Simulation summary

Crystal, Space group, System, Method, Remark, Result
4H-SiC, -, "defect pair of a Ga-on-Si substitution and a C vacancy, in its lowest form at each charge", DD-r²SCAN, not checked against measurements, "minimum principal component of the elastic dipole tensor for q = 0 (positive = expansive) -3.3 eV; intermediate principal elastic dipole component, charge 0 (sign convention: positive = expansive) -1.4 eV; maximum eigenvalue of the elastic dipole tensor Pij for q = 0 (positive = expansive) 13.3 eV"
AlN, -, "defect pair of a native N interstitial and a native N interstitial, charge -2, Cs symmetry", PBEsol at r²SCAN's lattice, -, "minimum N-N bond distance at the defect site 1.511 Å; d(N–N), 2nd shortest at the defect 1.531 Å"
reaction Ru(dmpd)2* → Ru(dmpd)* + dmpd* on Ru(0001) precovered with 1.3 dmpd per nm², -, "1.59 nm² cell, dmpd: 2,4-dimethylpentadienyl", harmonic transition-state theory on RPBE//rev-vdW-DF2, "the saddle is mainly another motion than the bond's breaking; may be too fast, as any rise to the separated fragments isn't counted; the reactant is unbound in this method, so this means little", log10 of the forward rate coefficient in s⁻¹ at 200 °C -1.2; log10 of the forward rate coefficient in s⁻¹ at 300 °C 1.3; log10 of the forward rate coefficient in s⁻¹ at 400 °C 3.1
TiSi, Pnma, Mg on Si's site, PBEsol on r²SCAN geometries, not checked against measurements, solution energy of Mg relative to bulk Mg and bulk Si 2.84 eV
m-HfO2, -, "Ni interstitial, net spin 1 μB at charge +1 and 0 μB at charge 0", DD-r²SCAN, -, mass-weighted atomic displacement between the relaxed +1 and 0 charge states 10.32 amu^½ Å; maximum atomic displacement between charge states +1 and 0 1.21 Å
the aqueous oxidation of the Si-Sn bond of SiF3-SnH3 (a cluster model of SiGeSn) by HO2⁻, -, "3 further explicit waters, etchant at 1 mol/L, a third alternative to the lowest path found, multistep oxidation", PBE0-D3(BJ)/SMD//B3LYP-D4, "this method missed its lab check; rough, as a constrained structure stands in for a saddle", Gibbs free energy barrier at 25 °C (largest rise from the reactants or any preceding minimum) 34.3 kJ/mol
an extra Rh atom in amorphous AlN, -, Fermi level at mid-gap, r²SCAN+rVV10 on r²SCAN geometries, not checked against measurements; a learned potential made the glass; no lower charge was tried, most stable charge state -1 e
gas-phase dissociative ionization e⁻ + Co(CO)(NO)(NCMe) → Co(CO)(NO)⁺ + MeCN + 2 e⁻, -, NCMe: acetonitrile, CCSD(T)//ωB97X-D3(BJ), not checked against measurements; some of this molecule's thresholds have a large triples correction, thermochemical threshold Eth(0 K) 8.87 eV
amorphous In-Ga oxide (In:Ga = 1:5), -, "O atom (bonded to 1 In and 2 Ga at 1.86 to 2.09 Å), defect-free, quenched sample 4", r2SCAN, such values missed their lab check; a learned potential made the glass, ¹⁷O QCC (C_Q) 5.14 MHz; η (EFG) 0.08
HCOOH* → HCOO* + H* on Ir(211) precovered with 12.8 F/nm², -, 1.09 nm² cell, rev-vdW-DF2, "this method missed its lab check on clean surfaces' barriers; the barrier may be too high, as the path starts above the reactants' lowest state; the layer rearranges into a higher form than its reference, and a lower one may exist", "Ea from the adsorbed reactant 1.92 eV; activation barrier for the back reaction starting from separately adsorbed products 1.18 eV; Ea,app (from the gas-phase reactant) 0.77 eV; difference in gas-referenced transition-state energy between the covered and clean surfaces (covered − clean) 1.64 eV"
W, Im-3m, "ordered alloy with arsenic at a site fraction x = 1/16 on the tungsten sublattice, neutral W15As cell of symmetry Pm-3m, in tension along [100], other stresses relaxed", RPBE, -, σ_true at 13.6% tensile strain 21.7 GPa; σ_true at 15% tensile strain 21.4 GPa; σ_true at 17.5% tensile strain 19.6 GPa
bare wurtzite ZnO(10-10), -, "reacted ClF3 (split into ClF2 (on O and Zn) and F (on Zn)), coverage 0.75 per nm²", r²SCAN on r²SCAN+rVV10 geometries, other products may be lower, vacuum-level shift upon adsorption (vs. the adsorbate-free surface) 0.18 eV
fcc Rh symmetric tilt Σ5 (310)/[001] GB with Pt solute, -, "substituting on the most open Rh site, one solute atom per 0.91 nm²", r2SCAN, this method missed its lab check, segregation energy ΔE_seg from a bulk Rh substitutional site (negative if bound) -0.19 eV
non-crystalline Ga-Zn oxide of metal composition Ga:Zn = 1:2, -, "Zn atom (bonded to 4 O; 3.96 Å from the defect) at interstitial H (charge -1; as a hydroxyl; nearest metals Ga at 2.5 Å, Zn at 2.6 Å, Zn at 2.7 Å, Zn at 2.8 Å and Ga at 2.8 Å)", r2SCAN, "such values missed their lab check; a learned potential made the glass; metals trap two of the electrons, and in HSE06 such forms are almost never as stable as charge +1", ⁶⁷Zn C_Q 11.8 MHz; η (EFG) 0.44
"aqueous conversion of [Ta(C6H4O2)2(OH)2]⁻ (distorted octahedral, singlet, ligand bound by 4 phenolic O) to [Ta(C6H4O2)2(OH)2(H2O)]⁻ (pentagonal bipyramidal, singlet, ligand bound by 4 phenolic O)", -, "balanced by liquid water; ligand, in any protonation state: catecholate", ωB97M-V/SMD//B3LYP-D4 with no outer waters, not checked against measurements, Gibbs energy change under standard-state conditions at 25 °C 26.5 kJ/mol
Ni(tmeda)(C2H4)Cl adsorbed on Al-terminated NiAl(100), -, tmeda: tetramethylethylenediamine, rev-vdW-DF2, "this method missed its lab check; a bond is so stretched that an adsorbate may be little more than its pieces; some starts fell apart, so it may be short-lived", "energy of formation from Ni(s), CH4(g), NH3(g), HCl(g) and H2(g) 4.10 eV"
amorphous Ga-Zn oxide (Ga:Zn = 1:5), -, "O atom (bonded to 1 Ga and 3 Zn; 3.15 Å from the defect) at interstitial H (charge -1; as H on metal; nearest metals Zn at 1.8 Å, Zn at 1.8 Å, Zn at 2.6 Å, Zn at 2.8 Å and Zn at 2.8 Å)", r2SCAN, such values missed their lab check; a learned potential made the glass; usually not the lowest form at this charge, ¹⁷O QCC (C_Q) 1.94 MHz; η (EFG) 0.70
rutile SnO2, P4_2/mnm, "Ag-on-Sn substitution, net spin 1 μB at charge 0 and 2 μB at charge -1", DD-r²SCAN, such values missed their lab check, "ΔE_rel at q = 0, initial geometry q = -1 0.82 eV; Huang–Rhys factor for lattice relaxation after the charge-state change -1 → 0, evaluated in charge state 0 15; accepting-mode phonon energy ħΩ for charge state 0, along the 0/-1 configuration coordinate 47 meV; ΔE_rel at q = -1, initial geometry q = 0 0.94 eV; Huang–Rhys factor for lattice relaxation after the charge-state change 0 → -1, evaluated in charge state -1 18; accepting-mode phonon energy ħΩ for charge state -1, along the 0/-1 configuration coordinate 47 meV"
hexagonal La2O3, P-3m1, "defect pair of a Si-on-La substitution and a native O interstitial, charge -1, at a 4-fold site of O, C1 but nearly Cs symmetry, local vibrational mode: the 3rd highest of 5", r2SCAN, "its lab check passed, but had no case like this; the structure may be metastable in r2SCAN", harmonic vibrational frequency shift on substituting ³⁰Si for the defect's ²⁸Si -11.3 cm-1
antiparallel bilayer of GaSe-type AlTe sliding from AbbA BaaB to AbbA CbbC stacking, -, "sites lettered from the bottom, anions in capitals", rev-vdW-DF2, not checked against measurements, in-plane lattice constant held at the single-layer value 4.087 Å
alpha-quartz SiO2, -, "defect pair of an Al-on-Si substitution and an As-on-Si substitution, net spin 1 μB at charge -1 and 0 μB at charge -2", DD-r²SCAN, one charge is never the lowest (negative U); the pair isn't bound at some charges; such values missed their lab check, "vertical emission energy for radiative electron capture at charge state -1 1.23 eV; vertical excitation energy from the defect level to the CBM, initial charge state -2 5.05 eV; vertical emission energy for radiative hole capture at charge state -2 5.53 eV; vertical optical transition energy for hole ionization at q = -1 9.35 eV"
HBr-induced splitting of In(OH)2(H2O)-AsH2 (InAs model cluster) at its In–As bond under aqueous conditions, -, "3 further explicit waters, etchant at 1 mol/L, its parts already together, a path on which the metal first binds the new group", LC-ωPBE-D3(BJ)/SMD//B3LYP-D4, "this method missed its lab check; in ωB97M-V/SMD it lies below a neighboring minimum, so is no barrier from that side; includes the metal's uptake of water; the metal may hold too few waters", "ΔG(TS3, In–As cleavage) vs. separated reactants at 25 °C -28.7 kJ/mol"
amorphous oxide with a metal composition of In:Ga:Zn = 10:1:1, -, "O atom (bonded to 3 In and 1 Ga at 2.07 to 2.18 Å), defect-free, quenched sample 5", HSE06 on r²SCAN geometries, such values missed their lab check; a learned potential made the glass, ¹⁷O QCC (C_Q) 3.25 MHz
InAl3P4, P-43m, "Bi-on-Al substitution, an ordered alloy", DD-RSH-CAM, -, "nearest-neighbour Bi–P distance, charge state +2 2.57 Å; off-center displacement of Bi (charge state +2) 0.00 Å; nearest-neighbour Bi–P distance, charge state +1 2.65 Å; off-center displacement of Bi (charge state +1) 0.00 Å"
reaction Cu(dmap)2* → Cu(CH3N(CH3)CH2C(CH3)O)(dmap)* + H* on Al/Cu-terminated η2-CuAl(001) (axes b < c < a), -, dmap: 1-dimethylamino-2-propoxide, RPBE//rev-vdW-DF2, it probably has a faster way to split, "Ea from the adsorbed reactant 1.62 eV; Ea,app (from the gas-phase reactant) -1.10 eV"
F-doped 2H-MoS2 (P63/mmc) with 1% of S sites substituted (3.7×10²⁰ cm⁻³), -, "bulk layered crystal, periodic array of neutral dopants, at the undoped r2SCAN+rVV10 lattice, site symmetry m, no spin-orbit coupling", TASK on r²SCAN+rVV10 geometries, "not checked against measurements; another form is close in energy, and other methods may prefer it", "theoretical centre of gravity of the lowest majority-spin impurity band in the gap above the valence-band edge 0.35 eV; theoretical lowest majority-spin in-gap impurity band, lower edge relative to the valence band maximum 0.34 eV; theoretical top of the lowest impurity band in the majority-spin channel in the band gap, measured from the valence band maximum 0.35 eV; electron filling of the lowest-lying majority-spin impurity band within the bandgap 100 %; percentage of the lowest majority-spin impurity band in the gap residing on F 5 %; weight on atoms neighboring F of the lowest majority-spin impurity band in the band gap 63 %"
Ti(CH3CH(CH3)OH)(NH2) on N/Ti-terminated TiN(100), -, -, rev-vdW-DF2, "some starts fell apart, so it may be short-lived", d(Ti–N) in the adsorbate 2.02 Å
gas-phase dissociation Ge(OH)(iPr-amd) → Ge(iPr-amd) + OH, -, "iPr-amd: N,N'-diisopropylacetamidinato", B2GP-PLYP-D3(BJ)//ωB97X-D3(BJ), not checked against measurements, BDE at 0 K 4.12 eV
pristine Ge(100) in the p(2×2) asymmetric-dimer structure, -, "etch step COF2(g) → COF (on 1 Ge) + F (on 1 Ge) (COF2 breaking its C-F bond), 1.28 nm² cell", rev-vdW-DF2//r²SCAN+rVV10, not checked against measurements; the adsorbed state is a chemically bound adduct; the path starts from an adduct, binding energy of the reactant to the surface (negative if bound) -0.44 eV
isolated Mo adatom on Al(111) with 25% Ge in the top layer, -, -, RPBE, "the same calculation in r2SCAN+rVV10 missed its lab check on metal adatoms; the adatom is metastable, as it's lower once it enters or rearranges the surface; functionals disagree on its spin; the added element's arrangement is assumed", adsorption energy relative to the free atom (negative = bound) -2.930 eV
reactant complex of the gas-phase oxidative addition Ru(dmbd)(CO)2 + HF → RuH(dmbd)F(CO)2, -, "singlet; dmbd: 2,3-dimethylbutadiene", PW6B95-D3(BJ)//ωB97X-D3(BJ), not checked against measurements, "H_rel (298 K, separated reactants as zero) -22.4 kJ/mol"
bulk NiF2, P42/mnm, etch reaction NiF2(s) + pyridine(g) → NiF2(py)(g) (py = pyridine), r²SCAN+rVV10, -, overall energy of reaction per atom etched 1.99 eV